Calculations on BeZn2Te3 (space group P3m1, trigonal) (at 1 GPa) with HSE06 yield a volume of 26.3 Å³/atom.